Computed values

LaIrP (I4$_1$md, tetragonal), -2.25% biaxial strain in the (110) plane; PET-OMAD-S (machine-learned potential); volume: 20 Å³/atom